First-principles data

GGA-PBE run on triclinic Ni9Ga [P-1, No. 2] finished: E_form = -0.10 eV per atom
r²SCAN run on stannite Cu2MnGeTe4 finished: largest atom-resolved magnetic moment = 4.34 μB, magnetization = 0.00 T, ferromagnetic stabilization energy relative to the lowest competing magnetic order = -13 meV per magnetic atom
derived from the filling of voids (a learned potential's choice of filling) run on MoP2O7 [P21], element: Li finished: specific capacity Q at full Li insertion = 97 mAh/g
r²SCAN run on trigonal Cs5H23 [P3, No. 143] finished: net magnetization = 0.00 Bohr magnetons per atom
r2SCAN+rVV10 run on triclinic As3O4F [P1, No. 1] finished: net magnetization = 0.00 Bohr magnetons per atom
GGA-PBE run on rhombohedral MgCr2VO6 [R3, No. 146] finished: E_form = -2.20 eV per atom
r²SCAN run on monoclinic nickel sesquioxide (Ni2O3) [C2/m, No. 12] finished: E_form = -0.99 eV per atom; vs measured: Ni2O3 (phase not stated): formation enthalpy -489.5 kJ/mol, or -1.015 eV/atom
r²SCAN run on orthorhombic EuTa2NbO6 [Immm, No. 71] finished: modulus of rigidity = 105 GPa, modulus of elasticity in tension = 268 GPa
r²SCAN run on monoclinic Fe6BC [P2_1/m, No. 11] finished: net magnetization = 1.76 Bohr magnetons per atom
HSE run on monoclinic AgNiF4 [P2_1/c, No. 14] finished: largest atom-resolved magnetic moment = 1.74 μB, magnetization = 0.00 T, ferromagnetic stabilization energy relative to the lowest competing magnetic order = -8 meV per magnetic atom
r²SCAN run on triclinic RbNaV2O6 [P-1, No. 2] finished: V/N = 16.2 Å^3/atom
r²SCAN run on tetragonal TiAl2 [P4/nmm, No. 129] finished: E_form = -0.45 eV per atom